When Ca2SbBr in C2/c, monoclinic is calculated with r2SCAN+rVV10, the VB1–VB2 splitting is 0.26 eV.
When K5AuO2Se in P4/mmm is calculated with r2SCAN+rVV10, the VB1–VB2 splitting is 0.00 eV.
When Ba2ZrSe2S2 in I4/mmm, tetragonal is calculated with r2SCAN+rVV10, the VB1–VB2 splitting is 0.05 eV.
When C14H14N2O3 in P-1 is calculated with r2SCAN+rVV10, the VB1–VB2 splitting is 0.09 eV.
We ran r2SCAN+rVV10 on C15H12Cl2N2 in P-1, triclinic and found that its VB1–VB2 splitting is 0.04 eV.
We ran r2SCAN meta-GGA on Tm3B5O12 in Pmna, orthorhombic and found that its VB1–VB2 splitting is 0.00 eV.
We ran r2SCAN+rVV10 on Rb2BaZn2Se4 in C2/m, monoclinic and found that its VB1–VB2 splitting is 0.13 eV.
When KYMgS3 in P21/m is calculated with r2SCAN+rVV10, the VB1–VB2 splitting is 0.04 eV.
We ran r2SCAN+rVV10 on Rb2CaSe2 in Ibam and found that its VB1–VB2 splitting is 0.30 eV.
We ran r2SCAN+rVV10 on Na3SiTe3 in P21/c, monoclinic and found that its VB1–VB2 splitting is 0.00 eV.
When Ag2Ga2Te3Se in C2 is calculated with r2SCAN+rVV10, the VB1–VB2 splitting is 0.11 eV.
We ran r2SCAN meta-GGA on SrCu4S3 in Cmcm, orthorhombic and found that its VB1–VB2 splitting is 0.32 eV.
When Cs2Hg3I8·H2O in Cm, monoclinic is calculated with r2SCAN+rVV10, the VB1–VB2 splitting is 0.00 eV.
We ran r2SCAN+rVV10 on RbLiSnAs2 in C2/m, monoclinic and found that its VB1–VB2 splitting is 0.31 eV.
When LaCO in C2/m, monoclinic is calculated with r2SCAN meta-GGA, the VB1–VB2 splitting is 0.33 eV.
We ran r2SCAN meta-GGA on AcCoN3 in C2/m, monoclinic and found that its VB1–VB2 splitting is 0.50 eV.
We ran r2SCAN meta-GGA on K2Pt(CN)4Br2 in P21/c and found that its VB1–VB2 splitting is 0.08 eV.
We ran r2SCAN meta-GGA on SrHoCuS3 in Cmcm, orthorhombic and found that its VB1–VB2 splitting is 0.00 eV.
We ran r2SCAN meta-GGA on AcIrH4 in C2/c, monoclinic and found that its VB1–VB2 splitting is 0.13 eV.
We ran r2SCAN+rVV10 on Cs4ThO4 in C2/m and found that its VB1–VB2 splitting is 0.28 eV.
When CsPbHoCl6 in P312, trigonal is calculated with r2SCAN+rVV10, the VB1–VB2 splitting is 0.75 eV.
We ran r2SCAN+rVV10 on Rb2SrI3Br in Immm, orthorhombic and found that its VB1–VB2 splitting is 0.00 eV.
When antimony(V) oxide in Cmmm, orthorhombic is calculated with r2SCAN meta-GGA, the VB1–VB2 splitting is 0.19 eV.
We ran r2SCAN+rVV10 on PbYInBr6 in P-31c and found that its VB1–VB2 splitting is 0.00 eV.
When Li4ICl3 in Pmn21, orthorhombic is calculated with r2SCAN meta-GGA, the VB1–VB2 splitting is 0.00 eV.
We ran r2SCAN+rVV10 on LaAuS2 in P21/m, monoclinic and found that its VB1–VB2 splitting is 0.66 eV.
When K2Na2ZnAs2 in R-3m, rhombohedral is calculated with r2SCAN+rVV10, the VB1–VB2 splitting is 0.00 eV.
We ran r2SCAN meta-GGA on K2LaBiO4 in P2/m, monoclinic and found that its VB1–VB2 splitting is 1.09 eV.
When CsOH·2H2O in Pca21 is calculated with r2SCAN meta-GGA, the VB1–VB2 splitting is 0.00 eV.
When Cs2GeTe3O12 in R-3m, rhombohedral is calculated with r2SCAN meta-GGA, the VB1–VB2 splitting is 0.06 eV.
When La2PdO2 in I4/mmm, tetragonal is calculated with r2SCAN meta-GGA, the VB1–VB2 splitting is 1.17 eV.
We ran r2SCAN meta-GGA on RbNa2AgO2 in Pnnm and found that its VB1–VB2 splitting is 0.00 eV.